crystal & space group & case & theory & result \\
\hline
NaSr$_{2}$LaSe$_{4}$ & P2/m & -1.5% equibiaxial strain in (001), other strain components zero & r2SCAN & energy relative to the unstrained structure 4.331 meV/atom; mean in-plane stress σ$_{∥}$ (positive = tensile) -1.624 GPa \\
PbGe$_{4}$C & P3m1 & - & HSE06 & electronic density of states near the Fermi level (within about 0.2 eV) 0.210 states/eV per atom \\